DFT results

At the HSE03 level, the (100) surface of ScRh2Si2 in I4/mmm (7.9 Å film) shows a work function Φ of 4.4 eV. At the HSE level, a (010) slab of Ru2AgCu3 in Amm2 (6.3 Å thick) shows a work function Φ of 4.5 eV.